Simulation summary

Crystal & Symmetry & System & expt. & Theory & Electron affinity [eV] \\
\hline
YPtSb & F-43m & (311) surface, ending in half a plane of Y over Sb, from the bulk band edges & - & HSE06 & 2.32 \\
krauskopfite (BaSi2O4(OH)2·2H2O) & - & (1 0 0) facet, top layer H, then half a plane of O2H2 and OH, from the bulk band edges & - & r2SCAN & 1.03 \\
Na3SbO3 & No. 217 & (1 0 0) facet, top layer Na, then 2 Na, from the bulk band edges & - & r2SCAN & 0.84 \\
Pd3Nb2S8 & No. 55 & (1 0 0) facet, top layer S, then Pd, S, S, Nb and S, from the bulk band edges & - & r2SCAN & 4.88 \\
arsenopyrite-type RuSbS & - & (1 0 0) facet, top layer S, then Ru, from the bulk band edges & - & r2SCAN & 4.11 \\
nickelpicromerite (K2Ni(SO4)2·6H2O) & - & (0 0 1) facet, top layer H, then half a plane of H, OH, 2 O, KH and SO2H, from the bulk band edges & - & HSE06 & 1.10 \\
La2MgVO6 & R-3 & (0001) surface, ending in half a plane of Mg over LaO3, from the bulk band edges & - & HSE06 & 1.16 \\
InMg2AgSe4 & No. 8 & (0 1 0) facet, top layer InMg2AgSe4, then InMg2AgSe4, from the bulk band edges & - & r²SCAN+rVV10 & 4.85 \\
Ba2SeS & R-3m & (10-17) surface, ending in half a plane of S over Ba, from the bulk band edges & - & HSE06 & 2.19 \\
TaTi3O8 & No. 3 & (0 0 1) facet, top layer 2 O, then Ti, Ti, 2 O, 2 O and Ta, from the bulk band edges & - & r2SCAN & 4.06 \\
CuBe2GaS4 & I-42m & (101) surface, ending in half a plane of Cu over S, from the bulk band edges & - & HSE06 & 2.78 \\
rock-salt PbSe & No. 225 & (2 1 0) facet, top layer half a plane of PbSe, then PbSe, from the bulk band edges & PbSe (Fm-3m): electron affinity = 4.2 eV & HSE06 & 3.85 \\
chalcopyrite AgGaSe2 & I-42d & (110) surface, ending in Se over AgGa, from the bulk band edges & - & HSE06 & 4.63 \\
VMnF5 & No. 15 & (1 1 -2) facet, top layer 2 F, then F, from the bulk band edges & - & HSE06 & 3.92 \\
Pt2Sr3O6 & No. 15 & (0 0 1) facet, top layer Sr, then O, from the bulk band edges & - & r2SCAN & 1.58 \\
ZnMg3O4 & No. 215 & (1 1 0) facet, top layer Mg2O2, then MgZnO2, from the bulk band edges & - & r2SCAN & 2.51 \\